Compound & System & Method & Remark & net Ru GPC at 100 °C [atoms/nm²] & net Ru GPC at 200 °C [atoms/nm²] & net Ru GPC at 300 °C [atoms/nm²] & net Ru GPC at 400 °C [atoms/nm²] \\
\hline
thermal ALD of Ru on Ru(0001) from Ru(C2H5)Cp(CO)2, then CH3OH & doses: 10 Pa for 2 s then 100 Pa for 10 s, with 5 s purges & a mean-field microkinetic model on optB88-vdW//rev-vdW-DF2 (worse than guessing on published processes) & this model missed its lab check; the model has no sink for the precursor's carbon, so any that stays limits growth; no growth of Ru, with solid C favoured; that may be false, as this functional puts deposition too far uphill & 0.00 & 0.00 & 0.00 & 0.00 \\